crystal; space group; system; theory; remark; result
As1 S39 Ta14 W6(101̄) surface; Pm; slab: large; r2SCAN; -; DFT-r2SCAN adsorption energy of atomic hydrogen -0.99 eV
Au2 Bi3 Na3 Ni1; P6̄2m; slab: large; r2SCAN; -; DFT-r2SCAN adsorption energy of atomic hydrogen -0.17 eV
Hf8Ti24CuC20S16; P3m1; (0001) surface, slab: large; r2SCAN; -; "DFT-r2SCAN adsorption energy of atomic hydrogen -0.24 eV; E_ads of OH (r2SCAN) 0.82 eV; E_ads(H) − E_ads(OH) (r²SCAN) -1.05 eV"
AgCu2Se2; P-421m; (001) surface, slab: large; r2SCAN; -; "DFT-r2SCAN adsorption energy of atomic hydrogen 0.14 eV; E_ads of CO (r2SCAN) -0.74 eV; E_ads(H) − E_ads(CO) (r²SCAN) 0.88 eV"
C4 O1 Zr5(0001) surface; R3̄m; -; r2SCAN; -; DFT-r2SCAN adsorption energy of atomic hydrogen -1.36 eV
Ge1 Si3 Ti2(001) surface; Pmma; slab: large; r2SCAN; -; "DFT-r2SCAN adsorption energy of atomic hydrogen -0.05 eV; E_ads of CO (r2SCAN) -0.97 eV; E_ads(H) − E_ads(CO) (r²SCAN) 0.92 eV"
ZrCuSi; Pnma; (210) surface, slab: large; r2SCAN; -; DFT-r2SCAN adsorption energy of atomic hydrogen -0.59 eV
N3 O2 Zr4(0001) surface; R3̄m; slab: large; r2SCAN; -; DFT-r2SCAN adsorption energy of atomic hydrogen 0.76 eV
Ti3Cd2B4; P-3m1; (0001) surface, slab: large; r2SCAN; -; DFT-r2SCAN adsorption energy of atomic hydrogen 0.12 eV
Nb2Ni5Cu; Pmm2; (001) surface; r2SCAN; -; "DFT-r2SCAN adsorption energy of atomic hydrogen -0.71 eV; DFT-r2SCAN adsorption energy of atomic nitrogen -1.03 eV; r2SCAN adsorption energy of H relative to that of N 0.32 eV"
B1 Ni3 Zn2(110) surface; P4₁32; slab: large; r2SCAN; -; DFT-r2SCAN adsorption energy of atomic hydrogen -0.63 eV
Ni2GaSi; P21; slab: large; r2SCAN; −0.37 eV on another face; DFT-r2SCAN adsorption energy of atomic hydrogen -0.14 eV